Q: What does r2SCAN+rVV10 give for Pm-3m RuAl(100) on R-3m KPrTe2(10-14) (remark: this method failed a lab check: work of separation)?
A: The work of separation W_sep is 1.98 J m⁻².

Task: estimate the r2SCAN+rVV10 result for P42/nmc HfO2(001) on P-421m BaSe3(001).
Answer: work of separation W_sep 0.589 J m⁻², smallest cross-interface atomic separation 2.51 Å and interfacial dipole shift 0.0695 eV